First-principles data

When NbCrPd₁₄ (P4/mmm) is calculated with r2SCAN, the net moment is 0.00 μB per atom.
We ran r²SCAN+rVV10 on PuBr₂Cl₅ (C2/m) and found that its net moment is 0.00 μB per atom.
We ran r²SCAN+rVV10 on Rb₄NbO₄ (I4̄) and found that its net moment is 0.08 μB per atom.
We ran r2SCAN on Cr2RhIr (Pmm2) and found that its net moment is 0.00 μB per atom.